Simulation summary

r²SCAN+rVV10 predicts that a surface Al atom (bonded to 6 Ni and 4 Al, and to Ga of the adsorbate; 0.1 Å above the adsorbate-free surface's top heavy atom) beside intact adsorbed GaEt3 on bare NiAl(110) (coverage 1.08 per nm²) (remark: at best metastable, as a reacted form is lower) has a min. Al-Ni bond distance of 2.50 angstrom, a longest Al–Ni bond length of 2.62 angstrom, a shortest Al–Al bond length of 2.85 angstrom, a length of the longest aluminum–aluminum bond of 3.01 angstrom and a surface–adsorbate Al–Ga bond length of 2.71 angstrom.